DFT-r2SCAN predicts that Pd migration by the vacancy mechanism in Mo2C (Pbcn) (on Mo's site, paired with a vacancy of Mo, axes a < c < b) (remark: not checked against measurements) has an Eb(solute–vacancy), with Eb > 0 for attraction of 0.45 eV.

DFT-r2SCAN gives Ga diffusing by the vacancy mechanism in cubic CoSi2 (Fm-3m, No. 225) (replacing silicon, with a silicon-site vacancy as its partner) (remark: not checked against measurements; a structure wasn't relaxed in its final electronic state) an Eb(solute–vacancy), with Eb > 0 for attraction of 0.09 eV.

optB86b-vdW on r2SCAN geometries gives Os diffusing by the vacancy mechanism in cubic RuTi (Pm-3m, No. 221) (replacing ruthenium, with a ruthenium-site vacancy as its partner) (remark: not checked against measurements) an Eb(solute–vacancy), with Eb > 0 for attraction of 0.05 eV.

RPBE on r2SCAN geometries gives Re diffusing by the vacancy mechanism in hexagonal TaB2 (P6/mmm, No. 191) (replacing tantalum, with a tantalum-site vacancy as its partner) (remark: not checked against measurements) an Eb(solute–vacancy), with Eb > 0 for attraction of 0.03 eV.

optB86b-vdW on r2SCAN geometries gives Sn migration by the vacancy mechanism in NiAl (Pm-3m) (starting from Sn on Ni's site and a vacancy of Ni, whose lowest pair has Sn moved to Al's site) (remark: not checked against measurements; the host rearranges differently round the pair and the lone vacancy) an Eb(solute–vacancy), with Eb > 0 for attraction of 0.60 eV.

PBEsol on r2SCAN geometries gives Na diffusing by the vacancy mechanism in trigonal Nb2N (P-31m, No. 162) (replacing niobium, with a niobium-site vacancy as its partner) (remark: not checked against measurements) an Eb(solute–vacancy), with Eb > 0 for attraction of 0.41 eV.

optB86b-vdW on r2SCAN geometries predicts that Rh diffusing by the vacancy mechanism in tetragonal TiTaN2 (I41/amd, No. 141) (ordered-alloy cell, substitutional defect at N as a complex with a N monovacancy) (remark: not checked against measurements) has an Eb(solute–vacancy), with Eb > 0 for attraction of 0.54 eV.

PBEsol on r2SCAN geometries gives Pt diffusing by the vacancy mechanism in hexagonal VN (P-6m2, No. 187) (replacing vanadium, with a vanadium-site vacancy as its partner) (remark: not checked against measurements; a structure wasn't relaxed in its final electronic state) an Eb(solute–vacancy), with Eb > 0 for attraction of 1.07 eV.

optB86b-vdW on r2SCAN geometries gives Hf diffusing by the vacancy mechanism in hexagonal MoP (P-6m2, No. 187) (replacing molybdenum, with a molybdenum-site vacancy as its partner) (remark: not checked against measurements; a structure wasn't relaxed in its final electronic state) an Eb(solute–vacancy), with Eb > 0 for attraction of 0.03 eV.

optB86b-vdW on r2SCAN geometries predicts that Zn migration by the vacancy mechanism in HfC (Fm-3m) (on C's site, paired with a vacancy of C) (remark: not checked against measurements) has an Eb(solute–vacancy), with Eb > 0 for attraction of 0.11 eV.

optB86b-vdW on r2SCAN geometries gives Hf migration by the vacancy mechanism in WSi2 (I4/mmm) (on W's site, paired with a vacancy of W) (remark: not checked against measurements; may not be converged with the cell's size) an Eb(solute–vacancy), with Eb > 0 for attraction of 0.07 eV.

optB86b-vdW on r2SCAN geometries predicts that La migration by the vacancy mechanism in AuAl2 (Fm-3m) (on Al's site, paired with a vacancy of Al) (remark: not checked against measurements) has an Eb(solute–vacancy), with Eb > 0 for attraction of 1.80 eV.

optB86b-vdW on r2SCAN geometries predicts that Zr diffusing by the vacancy mechanism in orthorhombic RhSi (Pnma, No. 62) (Rh-site species + V_Rh pair, cell setting with b < a < c) (remark: not checked against measurements; may not be converged with the cell's size; the host rearranges differently round the pair and the lone vacancy) has an Eb(solute–vacancy), with Eb > 0 for attraction of 0.40 eV.

DFT-r2SCAN predicts that Zn migration by the vacancy mechanism in MoC (P-6m2) (on Mo's site, paired with a vacancy of Mo) (remark: not checked against measurements; the host rearranges differently round the pair and the lone vacancy) has an Eb(solute–vacancy), with Eb > 0 for attraction of 0.50 eV.

DFT-r2SCAN gives Zn diffusing by the vacancy mechanism in hexagonal Ti2AlN (P63/mmc, No. 194) (replacing aluminum, with an aluminum-site vacancy as its partner) (remark: not checked against measurements) an Eb(solute–vacancy), with Eb > 0 for attraction of -0.01 eV.

RPBE on r2SCAN geometries predicts that La diffusing by the vacancy mechanism in hexagonal HfB2 (P6/mmm, No. 191) (replacing hafnium, with a hafnium-site vacancy as its partner) (remark: not checked against measurements; may not be converged with the cell's size) has an Eb(solute–vacancy), with Eb > 0 for attraction of -0.07 eV.